Computed values

compound & symmetry & case & method & remark & result \\
\hline
Ga vacancy near the interface of Al2O3 on GaN(0001) & - & 6.1 Å into the GaN from interface 1, the Ga face, (0001), of GaN against Al2O3, at a site bonded to 4 N & TASK & one site in one model; the defect moves or rebonds away from this site; the same calculation in HSE06 missed its lab check & effective correlation energy U (charge +3) 1.20 eV \\
EtI adsorbed on amorphous SiO2 with 4.1 F per nm² & - & coverage 0.69 per nm², intact & RPBE-D3//r2SCAN+rVV10 & not checked against measurements; one small patch, and a learned potential made the glass; the surface is metastable, as it has a lower form & adsorption energy (negative if bound) -0.46 eV \\
gaseous CHCCHCO & - & 10 Pa in 100 Pa of N2 & unimolecular rate theory on ωB97M-V//PBE0-D3(BJ) & this method missed its lab check on main-group rates; faster routes may be missing; the fastest channel needs a change of spin, so may be far slower & log10 of an upper bound on the total one-step unimolecular decomposition rate in s⁻¹ (100 °C) -14.4; log10 of an upper bound on the total one-step unimolecular decomposition rate in s⁻¹ (200 °C) -8.4; log10 of an upper bound on the total one-step unimolecular decomposition rate in s⁻¹ (300 °C) -4.6; log10 of an upper bound on the total one-step unimolecular decomposition rate in s⁻¹ (400 °C) -2.0; temperature at which an upper bound on the total one-step unimolecular decomposition rate reaches 0.01 s⁻¹ 400 °C \\
C$_{2}$H$_{2}$ on CH$_{3}$C-precovered Rh(111) (4.0 CH$_{3}$C/nm²) & - & 1.01 nm² cell & rev-vdW-DF2 & this method missed its lab check on clean surfaces & adsorption energy (negative if bound) -2.71 eV; change in adsorption energy from the clean surface (positive if weaker) 0.14 eV \\
aqueous oxidation of the Si-Sb bond of SiH2(OH)-SbH2 (a cluster model of antimony-doped silicon) by HO2⁻ & - & 3 further explicit waters, etchant at 1 mol/L, multistep oxidation & ωB97M-V/SMD//B3LYP-D4 & this method missed its lab check & electronic energy of the reactant complex relative to the separated reactants -65.6 kJ/mol; electronic energy of the first transition state relative to the separated reactants (Si-O forms) -38.7 kJ/mol; electronic energy of the intermediate relative to the separated reactants (adduct) -73.9 kJ/mol; electronic energy of the second transition state relative to the separated reactants (Sb-O forms, Si-Sb breaks and O-O breaks) -45.3 kJ/mol; electronic energy of the product complex relative to the separated reactants -485.2 kJ/mol \\
isolated GaN(110) slab of 12 cation planes built from the B1 (Fm-3m) phase & - & bare & r2SCAN+rVV10 & not checked against measurements; it may have no barrier to the lower form; only metastable & mean bond length of N bound to 3 cations (at the surface) 1.86 Å; mean Bader charge of N bound to 3 cations (at the surface) -1.48 e \\
gas-phase reaction BH2OH → BHOH + H & - & - & r2SCAN+rVV10//PBE0-D3(BJ) & not checked against measurements & reaction enthalpy at 298 K 413.3 kJ/mol \\
wurtzite AlN doped with 4.17% B on the cation sites & - & (0001) film at -2% biaxial strain, one quasi-random Al46B2N48 cell & r2SCAN & the same calculation in r2SCAN+rVV10 missed its lab check & optical permittivity perpendicular to c 4.17; optical permittivity along c 4.41 \\
CrCl$_{3}$⁻ + O dissociation channel of electron attachment to an isolated CrOCl$_{3}$ molecule & - & - & PBE0-D3(BJ)//ωB97X-D3(BJ) & not checked against measurements & thermochemical threshold energy at 0 K 0.06 eV \\
gas-phase reaction TaH(NMe2)4 → Ta(NMe2)3 + HNMe2 & - & - & transition-state theory on r2SCAN-D4//PBE0-D3(BJ) & not checked against measurements; the saddle lies below the separated products & log10 of the high-pressure rate constant in s⁻¹ (200 °C) -8.9; log10 of the high-pressure rate constant in s⁻¹ (300 °C) -5.0; log10 of the high-pressure rate constant in s⁻¹ (400 °C) -2.3 \\
SiF(CH$_{3}$)$_{2}$* on W(110) & - & - & r2SCAN+rVV10//rev-vdW-DF2 & the same calculation in rev-vdW-DF2 missed its lab check & formation energy (against CH4(g), SiH4(g), HF(g) and H2(g)) -2.37 eV \\
hexafluorobutadiene adsorbed on bare RuAl(110) & - & coverage 1.00 per nm², intact & r2SCAN+rVV10 & at best metastable, as a reacted form is lower in r2SCAN+rVV10 & deformation energy of the surface 0.34 eV; deformation energy of the adsorbate 2.61 eV; interaction energy of the deformed adsorbate and surface -5.70 eV; nonlocal dispersion term of the adsorption energy -0.59 eV \\
HfO2 & Pca21 & F on O's site, on the O site with 3 Hf neighbours at a mean 2.10 Å, net spin 0 μB at charge +1 and 1 μB at charge 0 & DD-r2SCAN + one-dimensional multiphonon theory with HSE06 coupling & one charge is never the lowest (negative U); from an extrapolated curve; near or past the s-wave limit, so it only shows fast capture; such values missed their lab check badly, and real capture can be far faster & direct multiphonon capture cross-section at 300 K (electron capture at charge +1) 2.8e-13 cm² \\
rutile titanium(IV) oxide & P4$_{2}$/mnm & O vacancy adjacent to Al replacing Ti (V$_{\mathrm{O}}$–Al$_{\mathrm{Ti}}$), charge 0, spin 1/2, about C1 symmetry, nucleus: Ti with 6 O at 1.99 to 2.08 Å, with the most spin & DD-PBE0 on HSE06 geometries & - & net spin on the atom (in its Voronoi cell) 0.603 electrons \\
unsaturated bond on a Si atom bonded to three O atoms, close to the interface of SiO$_{2}$ on Si(111) & - & 4.8 Å into the amorphous SiO2 from interface 2 & HSE06 & one site in one model; this method missed its lab check & transition level above valence band of Si (+1/0) 0.01 eV \\
gaseous tetraethyltin (SnEt4) & - & Sn atom (bonded to 4 C), isolated molecule & PBEsol ΔSCF on r2SCAN+rVV10 geometries & its calibration, in a metal, may not carry over & core-level Sn 3d5/2 binding energy (from the vacuum level, calibrated to one measured line) 490.71 eV \\
clean Mo(110) surface & - & reaction Ru(tmm)(CO)3 → C7H5O3Ru* + H* (by C-H scission; Ru(tmm)(CO)3 = tricarbonyl(trimethylenemethane)ruthenium), 1.12 nm² cell & rev-vdW-DF2//r2SCAN+rVV10 & r2SCAN+rVV10 missed its lab check on barriers & transition-state energy (relative to the separated reactants) -4.61 eV \\
surface reaction H$_{2}$O_ads → OH_ads + H_ads on Ru(10-15) with 13.3 × 10¹⁴ cm⁻² of preadsorbed O & - & 1.35 nm² cell & optB88-vdW//rev-vdW-DF2 & not checked against measurements; the layer rearranges into a higher form than its reference, and a lower one may exist; the search may have missed a lower arrangement of the layer & reaction energy (each species adsorbed separately) 1.08 eV \\
sinoite (disilicon dinitride oxide) & - & Si vacancy adjacent to an O-on-N antisite defect (V$_{\mathrm{Si}}$–O$_{\mathrm{N}}$), charge -3 & r2SCAN & - & Bader charge of Si (one atom 4.3 Å from the defect's centre) 3.11 e \\
SiHMe3 adsorbed on bare bixbyite In2O3(111) & - & coverage 0.56 per nm², intact & r2SCAN+rVV10 & at best metastable, as a reacted form is lower in r2SCAN+rVV10 & net Bader charge on the adsorbate 0.03 e; vacuum level shift on adsorption -0.42 eV \\
Al_Se defect in a free-standing 2H-MoSe$_{2}$ monolayer & - & - & rev-vdW-DF2 & such values missed their lab check & transition level above valence band (+1/0) 0.01 eV; transition level below conduction band (+1/0) 1.48 eV; transition level relative to the vacuum level (+1/0) -5.52 eV; transition level above valence band (0/-1) 0.67 eV; transition level below conduction band (0/-1) 0.82 eV; transition level relative to the vacuum level (0/-1) -4.86 eV \\
bare MgO(100) & - & reaction Mg* + B(CH3)3(g) → [1 B in Mg's place, with 1 CH3 adsorbed]* + Mg(CH3)2(g) at a top Mg atom (originally bonded to 5 O), 1.41 nm² cell & HSE06-D3(BJ)//r2SCAN+rVV10 & not checked against measurements & reaction energy of the conversion 4.40 eV \\
Si(111), with one F on each top Si atom & - & etch step (*Si)3SiF + NH3(g) → (*Si)3Si(NH2) + HF(g) (NH3 replacing F), 1.15 nm² cell & rev-vdW-DF2//r2SCAN+rVV10 & r2SCAN+rVV10 missed its lab check on barriers & activation barrier (from the adsorbed state) 0.53 eV; transition-state energy (relative to the separated reactants) 0.12 eV; reverse barrier (from an intermediate) 0.36 eV; overall barrier (largest rise from any state to a later one, desorption included) 0.87 eV \\
second transition structure along the aqueous pathway for H$_{3}$O⁺-assisted Si–O scission by HF in SiO$_{2}$ modeled as a SiF$_{3}$-OSiF$_{3}$ cluster & - & 3 further explicit waters, etchant at 1 mol/L, its parts already together, associative path; at this point: Si-O forms & ωB97M-V/SMD//B3LYP-D4 & - & Si-O Wiberg bond order (bond to the leaving group) 0.60; intrinsic atomic orbital charge on the central Si 2.06 e; intrinsic atomic orbital charge on the leaving O -1.02 e; Si-O Wiberg bond order (forming bond) 0.05 \\